Computed values

At the PBEsol level, trigonal Ni3Sn4 (P-3m1) (remark: doubtful: the average over energy may be far from the value at the Fermi level itself, and can even change the other way) shows a density of states within about 0.2 eV of the Fermi energy of 0.474 states/eV per atom. At the r²SCAN level, tetragonal Sc2W (I4/mmm) (on the lattice of U2W) shows a density of states within about 0.2 eV of the Fermi energy of 1.203 states/eV per atom and a ⟨v_F⟩ of 2.638 10⁵ m/s.